rhombohedral Th₄UO₁₀ in R3̄m by r²SCAN+U → E_VBM − E_VBM(opposite spin) 2.25 eV, CBM offset between the two spin channels 0.81 eV
orthorhombic Na₃Ba₂EuBiSb₂ in Amm2 by r²SCAN+rVV10 → E_VBM − E_VBM(opposite spin) 0.84 eV, CBM offset between the two spin channels 0.17 eV
triclinic C₂₄H₃₄CoN₂O₁₀ in P1̄ by r²SCAN+rVV10 → E_VBM − E_VBM(opposite spin) 0.29 eV, CBM offset between the two spin channels 0.74 eV
rhombohedral TlAg₂CeBr₆ in R3 by r²SCAN+U → E_VBM − E_VBM(opposite spin) 0.01 eV, CBM offset between the two spin channels 0.62 eV